{"compound": "Al2O3(0001) (corundum structure)–Rh(111) interface", "method": "r2SCAN+rVV10", "remark": "this method failed a lab check: a work of adhesion's change between two substrates", "ideal work of separation (W_sep) [J/m²]": 1.35, "work of adhesion (capped at twice the metal surface energy) [J/m²]": 1.35, "θc [°]": 120}
{"compound": "hexagonal GaN(11-20) grown on Ca2GeO4(010)", "method": "r2SCAN+rVV10", "separation work [J/m²]": 1.29, "minimum atom–atom distance between film and substrate [Å]": 1.85, "interface dipole potential [eV]": 1.35}
{"compound": "Fm-3m ScN(100) on Fm-3m LaP(100)", "method": "r2SCAN+rVV10", "separation work [J/m²]": 0.681, "minimum atom–atom distance between film and substrate [Å]": 2.73, "interface dipole potential [eV]": -0.245}
{"compound": "Fm-3m LiCl(100) on I-42m Ag2ZnSnS4(001)", "method": "r2SCAN+rVV10", "separation work [J/m²]": 0.288, "minimum atom–atom distance between film and substrate [Å]": 2.91, "interface dipole potential [eV]": -0.463}
{"compound": "CdBr2(0001) [4H polytype] grown on Bi2Se3(0001)", "method": "r2SCAN+rVV10", "separation work [J/m²]": 0.237, "minimum atom–atom distance between film and substrate [Å]": 3.80, "interface dipole potential [eV]": -0.0749}
{"compound": "Fm-3m BaS(100) on I23 Bi12SiO20(100)", "method": "r2SCAN+rVV10", "separation work [J/m²]": 0.735, "minimum atom–atom distance between film and substrate [Å]": 2.47, "interface dipole potential [eV]": -0.860}
{"compound": "hexagonal CuAlO2(11-20) grown on MnTiO3(01-12)", "method": "r2SCAN+rVV10", "separation work [J/m²]": 1.78, "minimum atom–atom distance between film and substrate [Å]": 1.78, "interface dipole potential [eV]": 0.0681}
{"compound": "P4/mmm FePt(100) on P42/nmc ZrO2(100)", "method": "r2SCAN+rVV10", "remark": "this method failed a lab check: work of separation", "separation work [J/m²]": 2.00}
{"compound": "ZnTe(110) grown on Ta3N5(001)", "method": "r2SCAN+rVV10", "separation work [J/m²]": 0.598, "minimum atom–atom distance between film and substrate [Å]": 1.97, "interface dipole potential [eV]": 0.230}
{"compound": "CrO2(100) grown on Ag(100)", "method": "r2SCAN+rVV10", "separation work [J/m²]": 1.55, "minimum atom–atom distance between film and substrate [Å]": 2.18, "work function of CrO2 minus that of Ag [eV]": 2.14}
{"compound": "rhombohedral CuAlO2(01-12) grown on AlInP2(100) [zincblende (110)]", "method": "r2SCAN+rVV10", "separation work [J/m²]": 0.784, "minimum atom–atom distance between film and substrate [Å]": 1.79, "interface dipole potential [eV]": -0.719}
{"compound": "I4/mmm Ba2SnO4(001) on F-43m GaAs(100)", "method": "r2SCAN+rVV10", "separation work [J/m²]": 1.01, "minimum atom–atom distance between film and substrate [Å]": 1.94, "interface dipole potential [eV]": -3.25}
{"compound": "BaNbO3(111) grown on Ni3B(010)", "method": "r2SCAN+rVV10", "separation work [J/m²]": 3.41, "minimum atom–atom distance between film and substrate [Å]": 2.01, "work function of BaNbO3 minus that of Ni3B [eV]": -0.307}
{"compound": "Zn(0001) grown on rhombohedral LaAlO3(0001)", "method": "r2SCAN+rVV10", "remark": "this method failed a lab check: work of separation", "separation work [J/m²]": 0.608}
{"compound": "4H SiC(10-10) grown on CaSnF6(01-12)", "method": "r2SCAN+rVV10", "separation work [J/m²]": 0.498, "minimum atom–atom distance between film and substrate [Å]": 1.73, "interface dipole potential [eV]": 0.849}
{"compound": "β-MoTe2(001) grown on Li2Te(111)", "method": "r2SCAN+rVV10", "remark": "this method failed a lab check: work of separation", "separation work [J/m²]": 0.267}